hybrid DFT (HSE06) predicts that L12 AuCu3 [Pm-3m] has a mean density of states in a window of roughly ±0.2 eV centred on EF of 0.252 states/eV per atom and a mean Fermi speed of 10.68 10⁵ m/s. DFT-PBEsol predicts that C40 WAl2 (at 6 GPa) has a mean density of states in a window of roughly ±0.2 eV centred on EF of 0.713 states/eV per atom. vdW-DF2 gives TiPt7 [I4/mmm, tetragonal] (-0.5% biaxial strain in the (001) plane) a mean density of states in a window of roughly ±0.2 eV centred on EF of 0.944 states/eV per atom. r2SCAN+rVV10 gives ordered HgS0.5Se0.5 [Pmmn, orthorhombic] (remark: doubtful) a mean density of states in a window of roughly ±0.2 eV centred on EF of 0.418 states/eV per atom. TPSS predicts that La2Ni4ZnGa3 [P-4m2, tetragonal] has a mean density of states in a window of roughly ±0.2 eV centred on EF of 0.792 states/eV per atom. r2SCAN+D3(BJ) predicts that I [I4/mmm, tetragonal] (at 6 GPa) has a mean density of states in a window of roughly ±0.2 eV centred on EF of 0.427 states/eV per atom and a mean Fermi speed of 13.83 10⁵ m/s. TPSS gives Y2Pt3Pd3 [Pmmm] a mean density of states in a window of roughly ±0.2 eV centred on EF of 0.699 states/eV per atom. HSE06+D3(BJ) gives Hf3S3Se2Te [P3m1, trigonal] a mean density of states in a window of roughly ±0.2 eV centred on EF of 0.103 states/eV per atom. LAK predicts that Sr3Cu2O5 [Immm, orthorhombic] has a mean density of states in a window of roughly ±0.2 eV centred on EF of 0.221 states/eV per atom. MGGAC predicts that VS [Pnma] has a mean density of states in a window of roughly ±0.2 eV centred on EF of 0.839 states/eV per atom. r2SCAN-L gives Ba2TiBiSe6 [R-3] (remark: doubtful: the average over energy may be far from the value at the Fermi level itself, and can even change the other way) a mean density of states in a window of roughly ±0.2 eV centred on EF of 0.653 states/eV per atom. DFT (r2SCAN) gives YIrAl [P-62m] (on the lattice of UIrAl) a mean density of states in a window of roughly ±0.2 eV centred on EF of 0.739 states/eV per atom. r2SCAN+rVV10 gives Sc2Mn4SiGeC2 [Amm2, orthorhombic] (+2.25% shear strain between [100] and [001]) a mean density of states in a window of roughly ±0.2 eV centred on EF of 0.410 states/eV per atom, a spin polarization ratio near the Fermi energy of -13.76 % and a maximum spin magnetic moment on a single atom of 1.878 μ_B. WC predicts that Ti4CrFe3 [P4/mmm, tetragonal] has a mean density of states in a window of roughly ±0.2 eV centred on EF of 0.657 states/eV per atom. DFT-PBEsol gives DyCoAl2 [Cmcm, orthorhombic] a mean density of states in a window of roughly ±0.2 eV centred on EF of 2.224 states/eV per atom, a spin polarization ratio near the Fermi energy of -73.49 % and a maximum spin magnetic moment on a single atom of 4.730 μ_B. DFT (r2SCAN) predicts that CrPt6Al [P4/mmm, tetragonal] (on the lattice of CrPt6In) has a mean density of states in a window of roughly ±0.2 eV centred on EF of 1.053 states/eV per atom, a spin polarization ratio near the Fermi energy of 38.36 % and a maximum spin magnetic moment on a single atom of 3.402 μ_B. DFT-PBEsol gives Ag3Ru4 [R-3m] (+2% biaxial strain in the (0001) plane, other dimensions held) a mean density of states in a window of roughly ±0.2 eV centred on EF of 0.988 states/eV per atom, a strain energy of 18.06 meV atom⁻¹ and an average in-plane normal stress (+ tensile, − compressive) of 9.603 GPa. DFT (r2SCAN) predicts that BaSrMgGa2Sb4 [Cm] (on the lattice of BaSrMgGa2As4) has a mean density of states in a window of roughly ±0.2 eV centred on EF of 0.319 states/eV per atom. DFT (LDA) gives TiCo7 [P-6m2] a mean density of states in a window of roughly ±0.2 eV centred on EF of 1.436 states/eV per atom, a spin polarization ratio near the Fermi energy of -20.79 % and a maximum spin magnetic moment on a single atom of 1.290 μ_B. DFT (r2SCAN) predicts that CdSb2 [P-3m1, trigonal] has a mean density of states in a window of roughly ±0.2 eV centred on EF of 0.408 states/eV per atom, a VRH shear modulus G of 19.67 GPa, a Hill-averaged Young's modulus of 51.35 GPa, a ΔE relative to I4122 of 114.1 meV atom⁻¹, an isotropic Poisson ratio (VRH) of 0.305 and a speed of sound (longitudinal, polycrystalline) of 3.171 km s⁻¹. DFT (r2SCAN) gives Ti3MoN4 [R-3m, rhombohedral] (+1% biaxial strain in the (0001) plane) a mean density of states in a window of roughly ±0.2 eV centred on EF of 0.465 states/eV per atom, a strain energy of 2.759 meV atom⁻¹ and an average in-plane normal stress (+ tensile, − compressive) of 4.833 GPa. DFT (LDA) gives RuPt4NiGe4 [Amm2, orthorhombic] a mean density of states in a window of roughly ±0.2 eV centred on EF of 0.513 states/eV per atom. DFT (LDA) gives SrRh2O6 [P-31m, trigonal] a mean density of states in a window of roughly ±0.2 eV centred on EF of 0.949 states/eV per atom and a maximum spin magnetic moment on a single atom of 0.000 μ_B. DFT (r2SCAN) predicts that VSTe [I212121, orthorhombic] (on the lattice of SnSTe) has a mean density of states in a window of roughly ±0.2 eV centred on EF of 0.569 states/eV per atom, a spin polarization ratio near the Fermi energy of 99.99 % and a maximum spin magnetic moment on a single atom of 1.479 μ_B. DFT (r2SCAN) predicts that VB2 [R-3m, rhombohedral] (on the lattice of CrB2) has a mean density of states in a window of roughly ±0.2 eV centred on EF of 0.153 states/eV per atom. DFT (r2SCAN) gives ScPt5In2 [I4/mmm] a mean density of states in a window of roughly ±0.2 eV centred on EF of 0.265 states/eV per atom. DFT-PBEsol predicts that YTiPt6 [P4/mmm, tetragonal] (+1.12% shear strain between [110] and [001]) has a mean density of states in a window of roughly ±0.2 eV centred on EF of 0.481 states/eV per atom, a strain energy of 0.733 meV atom⁻¹ and a τ of 1.337 GPa. HSE12s predicts that V8Re [I4/mmm, tetragonal] has a mean density of states in a window of roughly ±0.2 eV centred on EF of 1.016 states/eV per atom. hybrid DFT (HSE06) predicts that Cr3Si-type Nb3Si (+1.6% uniaxial strain along [001]) has a mean density of states in a window of roughly ±0.2 eV centred on EF of 0.789 states/eV per atom. GW (G0W0@PBE) predicts that P [I4/mmm, tetragonal] has a mean density of states in a window of roughly ±0.2 eV centred on EF of 0.604 states/eV per atom. LAK predicts that Co3Ga [Fm-3m, cubic] has a mean density of states in a window of roughly ±0.2 eV centred on EF of 0.801 states/eV per atom, a mean Fermi speed of 3.285 10⁵ m/s, a spin polarization ratio near the Fermi energy of -66.38 % and a maximum spin magnetic moment on a single atom of 2.188 μ_B. hybrid DFT (HSE06) predicts that Zr2Ta3NbN2 [P4mm] (+0.8% biaxial strain in the (001) plane) has a mean density of states in a window of roughly ±0.2 eV centred on EF of 0.472 states/eV per atom.